First-principles data

## amorphous SiO2 with 4.1 Si-CH3 per nm², recoil ejection of H from the surface, outward normal impulse on an outermost hydrogen atom bound to 1 surface carbon atom, 1.45 nm² simulation cell at 0 K
r2SCAN molecular dynamics results
remark: not checked against measurements; a learned potential made the glass
energy threshold for recoil-induced ejection (E_thr): 4.95 eV
threshold recoil energy / frozen-atom removal energy: 1.03

## F on O's site in amorphous In-Ga-Zn oxide (In:Ga:Zn = 2:1:3), at an O site originally bonded to Zn at 1.85 Å, Zn at 2.10 Å, In at 2.15 Å
HISS results
remark: a learned potential made the glass; not checked against measurements; one site in one model; includes a lasting rearrangement of the glass
(-/+) charge transition level below the CBM: -0.98 eV

## bare Ru(0001), reaction aniline → NHPh* + H* (dissociative adsorption), 1.01 nm² cell
transition-state theory on RPBE//r2SCAN+rVV10 results
remark: r2SCAN+rVV10 missed its lab check on barriers
log10(k/s⁻¹) from the adsorbed state at 100 °C: 3.7
log10(k/s⁻¹) from the adsorbed state at 200 °C: 5.7
log10(k/s⁻¹) from the adsorbed state at 300 °C: 7.0
log10(k/s⁻¹) from the adsorbed state at 400 °C: 8.0

## an isolated pair of neutral Mn and Ba atoms, lowest electronic state found, head-on collision, by centre-of-mass energy
scalar-relativistic MP2 results
remark: not checked against measurements; less sure, as one determinant describes the pair poorly
closest-approach distance at 3 eV: 2.257 Å

## HCHO on the (211) surface of iridium
detailed balance with unit sticking on r2SCAN+rVV10//rev-vdW-DF2 results
remark: the same calculation in rev-vdW-DF2 missed its lab check on binding energies
log10(kd/s⁻¹) for desorption at 200 °C: -4.1
log10(kd/s⁻¹) for desorption at 300 °C: -0.4
log10(kd/s⁻¹) for desorption at 400 °C: 2.1

## ligand-dissociation step Mo(CH3C(O)CHC(CH2)O)* ⟶ Mo* + CH3C(O)CHC(CH2)O* at the Mo(111) surface
rev-vdW-DF2 results
remark: this method missed its lab check; the barrier may be far too high, as the path may not begin at the reactant's lowest pose
transition-state energy relative to the adsorbed reactant: 0.41 eV

## aqueous conversion of [CeF(H2O)7]³⁺ (square antiprismatic, singlet) to [CeF(H2O)7]³⁺ (dodecahedral, singlet)
ωB97M-V/SMD//B3LYP-D4 with 12 explicit outer waters and a learned potential's vibrations results
remark: not checked against measurements; unsure by about 10 kJ/mol
standard Gibbs free energy change at 25 °C: 3.0 kJ mol⁻¹

## reaction cyclo[CH(SiCl3)CHCHCHCH]* → cyclo[CH(SiCl2)CHCHCHCH]* + Cl* on Si-terminated TiSi(210) (axes b < c < a)
rev-vdW-DF2 results
breaking Si-Cl bond distance at the TS: 2.22 Å
rigid-slab imaginary frequency at the first-order saddle point, given as a positive number: 112 cm⁻¹
Bader charge on the adsorbate in the transition state (net): -1.29 e
zero-point energy correction to the forward activation energy: -0.08 eV